Lu2PdAg [P4/mmm] (+1.5% uniaxial strain along [110]) was studied in DFT (PBEsol) (remark: doubtful), where its density of states within about 0.2 eV of the Fermi energy equals 0.562 states/eV per atom and its ⟨vF⟩ equals 6.608 10⁵ m/s.
Within DFT-LDA, Tl2HfBr2I4 [C2/m, no. 12] is found to have a reciprocal of the direction-averaged inverse hole effective mass of 0.704 m_e.